{"compound": "AlFI2 adspecies on the Al termination of Al3Ti(110)", "method": "r2SCAN+rVV10//rev-vdW-DF2", "remark": "the same calculation in rev-vdW-DF2 missed its lab check on binding energies", "adsorption Gibbs free energy ΔG_ads(T, p) at T = 200 °C and p = 10 Pa, harmonic approximation [eV]": -1.17, "adsorption Gibbs free energy ΔG_ads(T, p) at T = 300 °C and p = 10 Pa, harmonic approximation [eV]": -0.90, "adsorption Gibbs free energy ΔG_ads(T, p) at T = 400 °C and p = 10 Pa, harmonic approximation [eV]": -0.63}
{"compound": "Si-terminated PtSi(011) slab (axes b < a < c) carrying adsorbed PtF6", "method": "r2SCAN+rVV10//rev-vdW-DF2", "remark": "the same calculation in rev-vdW-DF2 missed its lab check on binding energies; some starts fell apart, so it may be short-lived", "adsorption Gibbs free energy ΔG_ads(T, p) at T = 200 °C and p = 10 Pa, harmonic approximation [eV]": -5.97, "adsorption Gibbs free energy ΔG_ads(T, p) at T = 300 °C and p = 10 Pa, harmonic approximation [eV]": -5.71, "adsorption Gibbs free energy ΔG_ads(T, p) at T = 400 °C and p = 10 Pa, harmonic approximation [eV]": -5.46}
{"compound": "CH3CCH adspecies on the Si termination of CoSi2(111)", "method": "rev-vdW-DF2", "remark": "this method missed its lab check on binding energies", "adsorption Gibbs free energy ΔG_ads(T, p) at T = 200 °C and p = 10 Pa, harmonic approximation [eV]": -0.99, "adsorption Gibbs free energy ΔG_ads(T, p) at T = 300 °C and p = 10 Pa, harmonic approximation [eV]": -0.71, "adsorption Gibbs free energy ΔG_ads(T, p) at T = 400 °C and p = 10 Pa, harmonic approximation [eV]": -0.44}
{"compound": "SiBrCl3* on Si-terminated HfSi(210) (cell axes b < c < a)", "method": "rev-vdW-DF2", "remark": "this method missed its lab check on binding energies", "adsorption Gibbs free energy ΔG_ads(T, p) at T = 200 °C and p = 10 Pa, harmonic approximation [eV]": 0.51, "adsorption Gibbs free energy ΔG_ads(T, p) at T = 300 °C and p = 10 Pa, harmonic approximation [eV]": 0.76, "adsorption Gibbs free energy ΔG_ads(T, p) at T = 400 °C and p = 10 Pa, harmonic approximation [eV]": 1.01}
{"compound": "AlH2Cp adsorbed on Al/Sc-terminated Al3Sc(111)", "method": "r2SCAN+rVV10//rev-vdW-DF2", "remark": "the same calculation in rev-vdW-DF2 missed its lab check on binding energies; some starts fell apart, so it may be short-lived", "adsorption Gibbs free energy ΔG_ads(T, p) at T = 200 °C and p = 10 Pa, harmonic approximation [eV]": -0.54, "adsorption Gibbs free energy ΔG_ads(T, p) at T = 300 °C and p = 10 Pa, harmonic approximation [eV]": -0.26, "adsorption Gibbs free energy ΔG_ads(T, p) at T = 400 °C and p = 10 Pa, harmonic approximation [eV]": 0.01}
{"compound": "SiI4 adspecies on the Si termination of Mo5Si3(110)", "method": "r2SCAN+rVV10//rev-vdW-DF2", "remark": "the same calculation in rev-vdW-DF2 missed its lab check on binding energies", "adsorption Gibbs free energy ΔG_ads(T, p) at T = 200 °C and p = 10 Pa, harmonic approximation [eV]": -1.28, "adsorption Gibbs free energy ΔG_ads(T, p) at T = 300 °C and p = 10 Pa, harmonic approximation [eV]": -1.01, "adsorption Gibbs free energy ΔG_ads(T, p) at T = 400 °C and p = 10 Pa, harmonic approximation [eV]": -0.74}
{"compound": "SiH3Br adspecies on the Si termination of TaSi2(10-12)", "method": "r2SCAN+rVV10//rev-vdW-DF2", "remark": "the same calculation in rev-vdW-DF2 missed its lab check on binding energies", "adsorption Gibbs free energy ΔG_ads(T, p) at T = 200 °C and p = 10 Pa, harmonic approximation [eV]": 0.77, "adsorption Gibbs free energy ΔG_ads(T, p) at T = 300 °C and p = 10 Pa, harmonic approximation [eV]": 0.99, "adsorption Gibbs free energy ΔG_ads(T, p) at T = 400 °C and p = 10 Pa, harmonic approximation [eV]": 1.20}
{"compound": "Al(CH3)3 adsorbed on Al-terminated θ-CuAl2(001)", "method": "optB88-vdW//rev-vdW-DF2", "remark": "the same calculation in rev-vdW-DF2 missed its lab check on binding energies", "adsorption Gibbs free energy ΔG_ads(T, p) at T = 200 °C and p = 10 Pa, harmonic approximation [eV]": 0.28, "adsorption Gibbs free energy ΔG_ads(T, p) at T = 300 °C and p = 10 Pa, harmonic approximation [eV]": 0.54, "adsorption Gibbs free energy ΔG_ads(T, p) at T = 400 °C and p = 10 Pa, harmonic approximation [eV]": 0.80}
{"compound": "AlCl2F adspecies on the Al termination of Al3Ta(110)", "method": "optB88-vdW//rev-vdW-DF2", "remark": "the same calculation in rev-vdW-DF2 missed its lab check on binding energies", "adsorption Gibbs free energy ΔG_ads(T, p) at T = 200 °C and p = 10 Pa, harmonic approximation [eV]": -1.07, "adsorption Gibbs free energy ΔG_ads(T, p) at T = 300 °C and p = 10 Pa, harmonic approximation [eV]": -0.81, "adsorption Gibbs free energy ΔG_ads(T, p) at T = 400 °C and p = 10 Pa, harmonic approximation [eV]": -0.55}
{"compound": "CH3C(CH2)OH adsorbate on Mo(110)", "method": "rev-vdW-DF2", "remark": "this method missed its lab check on binding energies", "adsorption Gibbs free energy ΔG_ads(T, p) at T = 200 °C and p = 10 Pa, harmonic approximation [eV]": -0.57, "adsorption Gibbs free energy ΔG_ads(T, p) at T = 300 °C and p = 10 Pa, harmonic approximation [eV]": -0.28, "adsorption Gibbs free energy ΔG_ads(T, p) at T = 400 °C and p = 10 Pa, harmonic approximation [eV]": 0.00}
{"compound": "SiHF3 adsorbed on Ru(0001)", "method": "r2SCAN+rVV10//rev-vdW-DF2", "remark": "the same calculation in rev-vdW-DF2 missed its lab check on binding energies", "adsorption Gibbs free energy ΔG_ads(T, p) at T = 200 °C and p = 10 Pa, harmonic approximation [eV]": 0.76, "adsorption Gibbs free energy ΔG_ads(T, p) at T = 300 °C and p = 10 Pa, harmonic approximation [eV]": 0.97, "adsorption Gibbs free energy ΔG_ads(T, p) at T = 400 °C and p = 10 Pa, harmonic approximation [eV]": 1.18}
{"compound": "cyclo[CH2CH2CH2CHCH] on Si-terminated IrSi(011) (axes b < a < c)", "method": "r2SCAN+rVV10//rev-vdW-DF2", "remark": "the same calculation in rev-vdW-DF2 missed its lab check on binding energies", "adsorption Gibbs free energy ΔG_ads(T, p) at T = 200 °C and p = 10 Pa, harmonic approximation [eV]": -0.05, "adsorption Gibbs free energy ΔG_ads(T, p) at T = 300 °C and p = 10 Pa, harmonic approximation [eV]": 0.24, "adsorption Gibbs free energy ΔG_ads(T, p) at T = 400 °C and p = 10 Pa, harmonic approximation [eV]": 0.52}
{"compound": "MoBr4 on tetragonal MoSi2(112) with Si termination", "method": "RPBE//rev-vdW-DF2", "remark": "the same calculation in rev-vdW-DF2 missed its lab check on binding energies", "adsorption Gibbs free energy ΔG_ads(T, p) at T = 200 °C and p = 10 Pa, harmonic approximation [eV]": 0.06, "adsorption Gibbs free energy ΔG_ads(T, p) at T = 300 °C and p = 10 Pa, harmonic approximation [eV]": 0.34, "adsorption Gibbs free energy ΔG_ads(T, p) at T = 400 °C and p = 10 Pa, harmonic approximation [eV]": 0.62}
{"compound": "Al(acac)I2 adsorbed on Al/Ni-terminated NiAl(110)", "system": "acac: acetylacetonate", "method": "rev-vdW-DF2", "remark": "this method missed its lab check on binding energies", "adsorption Gibbs free energy ΔG_ads(T, p) at T = 200 °C and p = 10 Pa, harmonic approximation [eV]": 0.54, "adsorption Gibbs free energy ΔG_ads(T, p) at T = 300 °C and p = 10 Pa, harmonic approximation [eV]": 0.89, "adsorption Gibbs free energy ΔG_ads(T, p) at T = 400 °C and p = 10 Pa, harmonic approximation [eV]": 1.22}
{"compound": "IrI3 adsorbed on the Al/Ir-terminated IrAl(110) surface", "method": "RPBE//rev-vdW-DF2", "remark": "the same calculation in rev-vdW-DF2 missed its lab check on binding energies; some starts fell apart, so it may be short-lived", "adsorption Gibbs free energy ΔG_ads(T, p) at T = 200 °C and p = 10 Pa, harmonic approximation [eV]": -2.42, "adsorption Gibbs free energy ΔG_ads(T, p) at T = 300 °C and p = 10 Pa, harmonic approximation [eV]": -2.12, "adsorption Gibbs free energy ΔG_ads(T, p) at T = 400 °C and p = 10 Pa, harmonic approximation [eV]": -1.82}
{"compound": "CH3 adsorbate on Rh(211)", "method": "RPBE//rev-vdW-DF2", "remark": "the same calculation in rev-vdW-DF2 missed its lab check on binding energies", "adsorption Gibbs free energy ΔG_ads(T, p) at T = 200 °C and p = 10 Pa, harmonic approximation [eV]": -0.69, "adsorption Gibbs free energy ΔG_ads(T, p) at T = 300 °C and p = 10 Pa, harmonic approximation [eV]": -0.45, "adsorption Gibbs free energy ΔG_ads(T, p) at T = 400 °C and p = 10 Pa, harmonic approximation [eV]": -0.22}
{"compound": "cyclo[CH(SiI3)CHCHCHCH] adsorbed on Si-terminated C49-TiSi2(021) (axes a < c < b)", "method": "optB88-vdW//rev-vdW-DF2", "remark": "the same calculation in rev-vdW-DF2 missed its lab check on binding energies", "adsorption Gibbs free energy ΔG_ads(T, p) at T = 200 °C and p = 10 Pa, harmonic approximation [eV]": 0.16, "adsorption Gibbs free energy ΔG_ads(T, p) at T = 300 °C and p = 10 Pa, harmonic approximation [eV]": 0.49, "adsorption Gibbs free energy ΔG_ads(T, p) at T = 400 °C and p = 10 Pa, harmonic approximation [eV]": 0.81}
{"compound": "NH3 on N-terminated ε-TaN(10-11)", "method": "RPBE//rev-vdW-DF2", "remark": "the same calculation in rev-vdW-DF2 missed its lab check on binding energies", "adsorption Gibbs free energy ΔG_ads(T, p) at T = 200 °C and p = 10 Pa, harmonic approximation [eV]": -0.06, "adsorption Gibbs free energy ΔG_ads(T, p) at T = 300 °C and p = 10 Pa, harmonic approximation [eV]": 0.17, "adsorption Gibbs free energy ΔG_ads(T, p) at T = 400 °C and p = 10 Pa, harmonic approximation [eV]": 0.39}
{"compound": "Ir(111) slab with adsorbed atomic Cl", "method": "optB88-vdW//rev-vdW-DF2", "remark": "the same calculation in rev-vdW-DF2 missed its lab check on binding energies", "adsorption Gibbs free energy ΔG_ads(T, p) at T = 200 °C and p = 10 Pa, harmonic approximation [eV]": -2.11, "adsorption Gibbs free energy ΔG_ads(T, p) at T = 300 °C and p = 10 Pa, harmonic approximation [eV]": -1.90, "adsorption Gibbs free energy ΔG_ads(T, p) at T = 400 °C and p = 10 Pa, harmonic approximation [eV]": -1.70}
{"compound": "SiCl3OH adsorbed on Si-terminated Mo3Si(110)", "method": "optB88-vdW//rev-vdW-DF2", "remark": "the same calculation in rev-vdW-DF2 missed its lab check on binding energies", "adsorption Gibbs free energy ΔG_ads(T, p) at T = 200 °C and p = 10 Pa, harmonic approximation [eV]": 0.63, "adsorption Gibbs free energy ΔG_ads(T, p) at T = 300 °C and p = 10 Pa, harmonic approximation [eV]": 0.88, "adsorption Gibbs free energy ΔG_ads(T, p) at T = 400 °C and p = 10 Pa, harmonic approximation [eV]": 1.14}
{"compound": "TiCl3* on Si-terminated TiSi(210) (cell axes b < c < a)", "method": "r2SCAN+rVV10//rev-vdW-DF2", "remark": "the same calculation in rev-vdW-DF2 missed its lab check on binding energies", "adsorption Gibbs free energy ΔG_ads(T, p) at T = 200 °C and p = 10 Pa, harmonic approximation [eV]": -1.70, "adsorption Gibbs free energy ΔG_ads(T, p) at T = 300 °C and p = 10 Pa, harmonic approximation [eV]": -1.42, "adsorption Gibbs free energy ΔG_ads(T, p) at T = 400 °C and p = 10 Pa, harmonic approximation [eV]": -1.14}
{"compound": "SiHCl3 adsorbed on the Si/Ti-terminated Ti5Si3(0001) surface", "method": "rev-vdW-DF2", "remark": "this method missed its lab check on binding energies; the program warned about an electronic state", "adsorption Gibbs free energy ΔG_ads(T, p) at T = 200 °C and p = 10 Pa, harmonic approximation [eV]": -1.34, "adsorption Gibbs free energy ΔG_ads(T, p) at T = 300 °C and p = 10 Pa, harmonic approximation [eV]": -1.08, "adsorption Gibbs free energy ΔG_ads(T, p) at T = 400 °C and p = 10 Pa, harmonic approximation [eV]": -0.83}
{"compound": "ring fragment cyclo[C(CH2CH3)CH2CH2CH2CH] adsorbed on the Al-terminated RuAl(100) facet", "method": "optB88-vdW//rev-vdW-DF2", "remark": "the same calculation in rev-vdW-DF2 missed its lab check on binding energies", "adsorption Gibbs free energy ΔG_ads(T, p) at T = 200 °C and p = 10 Pa, harmonic approximation [eV]": 0.23, "adsorption Gibbs free energy ΔG_ads(T, p) at T = 300 °C and p = 10 Pa, harmonic approximation [eV]": 0.52, "adsorption Gibbs free energy ΔG_ads(T, p) at T = 400 °C and p = 10 Pa, harmonic approximation [eV]": 0.80}
{"compound": "WO2F on tetragonal WSi2(112) with Si termination", "method": "RPBE//rev-vdW-DF2", "remark": "the same calculation in rev-vdW-DF2 missed its lab check on binding energies", "adsorption Gibbs free energy ΔG_ads(T, p) at T = 200 °C and p = 10 Pa, harmonic approximation [eV]": -1.99, "adsorption Gibbs free energy ΔG_ads(T, p) at T = 300 °C and p = 10 Pa, harmonic approximation [eV]": -1.69, "adsorption Gibbs free energy ΔG_ads(T, p) at T = 400 °C and p = 10 Pa, harmonic approximation [eV]": -1.39}